Calculated properties

Formula & Space group & Case & Method & Result & experiment \\
\hline
PO2 & #62 & - & HSE06+D3 & calculated least direct gap 6.79 eV; density 2.91 g/cm³ & PO2 (orthorhombic): density 2.539 g/cm³ (293 K) \\
TiCuSi & P4/nmm & - & DFT-LDA & net magnetic moment 0.0 μB/atom & - \\
MgAl2O4 spinel & Fd-3m & - & GW (G0W0 from r2SCAN) & calculated band gap 8.7 eV & - \\
Nd2Ni2In & #71 & - & r²SCAN & bulk modulus 80 GPa & - \\
K2CuAlF6 & #225 & - & r2SCAN+rVV10 & volume 13 Å³/atom & - \\
Tl4TiO4 & #86 & - & r2SCAN+rVV10 & energy above competing phases 65 meV/atom & - \\
Ti5ON4 & Immm & - & r²SCAN & density 5.42 g/cm³; energy above competing phases 35 meV/atom; cohesive energy 6.62 eV/atom; states at Fermi level 0.50 per eV per atom & - \\
vanadium disilicide (VSi2) & #63 & - & r²SCAN & density 4.63 g/cm³; energy above competing phases 185 meV/atom; cohesive energy 4.95 eV/atom; states at Fermi level 0.22 per eV per atom & VSi2 (C40, P6222): density 4.62 g/cm³ \\
Ca6La5AuGa18O6S36 & #1 & - & HSE & calculated band gap 1.9 eV & - \\
AcAs (100) & #225 & - & r²SCAN & surface energy 0.6 J/m2 & - \\
CdAl2GeAs4 & #121 & - & r2SCAN+rVV10 & bulk modulus 71 GPa & - \\
Au2Al3Pb & R-3m & - & r²SCAN & density 9.00 g/cm³; cohesive energy 3.75 eV/atom; states at Fermi level 0.329 per eV per atom & - \\
Ti9CuC6Sb2 & #12 & - & GGA-PBEsol & calculated band gap 0.0 eV & - \\
W2Cd & Cmme & - & r²SCAN & volume 17 Å³/atom & - \\
NaZr2TaC2S2 (0001) & #166 & - & the study of adsorption in HSE06 (starting from r2SCAN's structures) & adsorption energy of H by HSE06 0.46 eV & - \\
L10 MnGa & P4/mmm & (100) surface & r²SCAN & work function 4.0 eV & - \\